1. gas-phase reaction Ir(Me-amd)(CO)$_{2}$ + HCl → IrCl(CO)$_{2}$ + HMe-amd, HMe-amd: N,N'-dimethylacetamidine, Me-amd: N,N'-dimethylacetamidinate: ωB97X-D3(BJ) reacting Ir-N bond length in reactant 1 2.08 angstrom, Mayer bond order of the first reactant's reacting iridium–nitrogen bond 1.02, Ir Hirshfeld charge (first reactant) 0.06 e, separation between the H and Cl atoms of the second reactant's reacting bond 1.28 angstrom, Mayer's bond order for the reacting hydrogen-chlorine bond in the second-listed reactant 0.99
2. reaction in which gaseous IrF$_{6}$ and Al(N(CH$_{3}$)$_{2}$)3 swap ligands to produce gaseous Ir(N(CH$_{3}$)$_{2}$)F$_{5}$ and Al(N(CH$_{3}$)$_{2}$)2F: ωB97X-D3(BJ) (remark: spin-contaminated) Ir-N distance (new bond, first product) 1.94 angstrom, Mayer bond order (MBO) of the newly formed Ir–N bond in the first product 0.92, q$_{Hirshfeld}$(Ir) in product 1 0.67 e